1. hcp lanthanum metal [P63/mmc, No. 194]: PBE density 6.120 g/cm^3, average nearest-neighbor distance ⟨dNN⟩ 3.740 Å, cell parameter a 3.787 Å, lattice parameter c 6.068 Å, mean distance d_avg of the 12 nearest atoms from the La site 3.764 Å; vs observed: La (hcp, P63/mmc): density 6.17 g/cm³
2. ZrNbF6 [Fm-3m, No. 225], lattice parameters set to ZrVF6 values: PBE+U calculated bandgap 0.00 eV
3. Ni8In3Bi [P-6m2]: RPBE D(E) averaged from about 0.4 eV below to about 0.4 eV above EF 0.753 states/eV per atom
4. LuGaO3 [C2/m, No. 12]: MACE-MPA-0 (machine-learned potential) frequency of the lowest Γ-point optical mode (negative values denote imaginary frequencies) -78.94 1/cm
5. CdHgZn2S4 [Cm, No. 8], 3 GPa: PBE0@PBE calculated bandgap 2.64 eV
6. Cd3SeTe2 [P3m1, No. 156], under uniaxial strain of -3.6% in the [0001] direction: vdW-DF2 frequency of the lowest Γ-point optical mode (negative values denote imaginary frequencies) 14.42 1/cm
7. Mg2Hg4S3Te3 [P3m1, No. 156]: PET-MAD-S 1.6 (machine-learned potential) bulk elastic modulus 46 GPa
8. HfTaCN [P4/mmm, No. 123]: PBEsol formation enthalpy -1.28 eV per atom
9. ordered In0.5Ga0.5S [P-6m2, No. 187]: PBE+D3 formation enthalpy -0.67 eV per atom
10. NbSbBr [P3m1], -1% biaxial strain in the (0001) plane: WC calculated bandgap 0.00 eV
11. Ta2O5 (tantalum(V) oxide) [Cmmm, No. 65], relaxed from Cmmm: LDA frequency of the lowest Γ-point optical mode (negative values denote imaginary frequencies) 23.80 1/cm, average ε∞ 5.511, isotropically averaged refractive index n(λ → ∞) 2.348; vs observed: Ta2O5 (phase not stated): electronic permittivity 4.84 (from refractive index squared), refractive index 2.24 (single crystal, at 514.5 nm)
12. GaBP2 [P3m1], -1.6% biaxial strain in the (0001) plane: GLLB-SC electron effective mass 0.31 m_e